- Si: silicon with 1 As and 1 C added, and 3 Si removed, structure 72c75f: PBEsol energy from the start -0.35 eV